AlN, complex of interstitial nitrogen and a boron dopant on an aluminum site (N_{i}–B_{Al}), charge +2, spin 1/2, about Cs symmetry, nucleus: N with 1 N at 1.40 Å and 3 Al at 1.90 to 2.09 Å, 1.4 Å from the atom with the most spin by r2SCAN on HSE06 geometries (remark: in a test radical the isotropic part was over 25% off the all-electron value) => ¹⁴N isotropic hyperfine coupling constant 6.38 MHz, nitrogen-14 anisotropic hyperfine parameter (A∥ − a)/2 7.95 MHz